First-principles data

periodic (110) heterostructure of rutile-structured TiO₂ and GeO₂, 1 and 3 cation planes in turn, stress-free, space group Pmm2, the ideal rutile cell's axes a ≤ b by DFT (LDA) (remark: not checked against measurements; functionals disagree on whether it's polar; undoped rutile TiO2 comes out much too soft) → mean Ti polar displacement ⟨u_a⟩ 0.000 Å, average Ti polar off-centering along b 0.000 Å, average polar displacement of Ti along c 0.015 Å
Ca-doped SrTiO₃ perovskite (4 Ca replacing Sr per 8 f.u.), one SQS realization, cell and positions fully optimized at 0 GPa, Pmm2, axes a_pc ≤ b_pc ≤ c_pc by r²SCAN+rVV10 (remark: not checked against measurements; the perovskite cell's tilts and polarity may come from its cation order; omits the quantum motion that keeps real SrTiO3 non-polar; includes local shifts around the defects) → mean Ti polar displacement ⟨u_a⟩ 0.000 Å, average Ti polar off-centering along b 0.000 Å, average polar displacement of Ti along c 0.159 Å
rutile TiO2 with 2 N for O and 1 O vacancy in 8 formula units, lowest arrangement found, stress-free, space group Imm2, the ideal rutile cell's axes a ≤ b by DFT-PBEsol (remark: not checked against measurements; undoped rutile TiO2 comes out much too soft; includes local shifts around the defects) → mean Ti polar displacement ⟨u_a⟩ 0.025 Å, average Ti polar off-centering along b 0.025 Å, average polar displacement of Ti along c 0.000 Å, ionic polarization calculated from formal charges 8.4 μC cm⁻²
rutile TiO2 with 1 Sr for Ti and 2 F for O in 16 formula units, lowest arrangement found, stress-free, space group P1, the ideal rutile cell's axes a ≤ b by DFT (LDA) (remark: not checked against measurements; the rutile cell can't hold a distortion that may lower it; undoped rutile TiO2 comes out much too soft; includes local shifts around the defects) → mean Ti polar displacement ⟨u_a⟩ 0.002 Å, average Ti polar off-centering along b 0.027 Å, average polar displacement of Ti along c 0.000 Å
perovskite (SrTiO₃)_4 containing 1 Ti-site Nb and 1 O-site N, lowest-energy configuration found, zero stress, space group P4, pseudocubic axes with a ≤ b ≤ c by DFT (LDA) (remark: not checked against measurements; functionals disagree on whether it's polar; omits the quantum motion that keeps real SrTiO3 non-polar; includes local shifts around the defects) → mean Ti polar displacement ⟨u_a⟩ 0.000 Å, average Ti polar off-centering along b 0.000 Å, average polar displacement of Ti along c 0.089 Å
perovskite SrTiO3 with 4 Ba for Sr in 8 formula units, one quasi-random cell, (001) film at -1% biaxial strain, space group P42mc, pseudocubic axes a ≤ b by r²SCAN+rVV10 (remark: not checked against measurements; for one orientation of the dopants; omits the quantum motion that keeps real SrTiO3 non-polar; includes local shifts around the defects) → mean Ti polar displacement ⟨u_a⟩ 0.000 Å, average Ti polar off-centering along b 0.000 Å, average polar displacement of Ti along c 0.137 Å
rutile TiO2 with 3 Ga for Ti and 1 interstitial Ga in 12 formula units, lowest arrangement found, stress-free, space group P1, the ideal rutile cell's axes a ≤ b by DFT (LDA) (remark: not checked against measurements; the rutile cell can't hold a distortion that may lower it; undoped rutile TiO2 comes out much too soft; includes local shifts around the defects) → mean Ti polar displacement ⟨u_a⟩ 0.021 Å, average Ti polar off-centering along b 0.006 Å, average polar displacement of Ti along c 0.034 Å, ionic polarization calculated from formal charges 6.5 μC cm⁻²
TiO₂ in the rutile structure with Ti partially replaced by Sc and Ta (1 and 1, respectively, in 8 formula units), minimum-energy configuration among those examined, no residual stress, sp. gr. Cm, rutile parent-cell axes (a ≤ b) by r²SCAN+rVV10 (remark: not checked against measurements; functionals give different space groups; undoped rutile TiO2 comes out much too soft; includes local shifts around the defects) → mean Ti polar displacement ⟨u_a⟩ 0.018 Å, average Ti polar off-centering along b 0.018 Å, average polar displacement of Ti along c 0.012 Å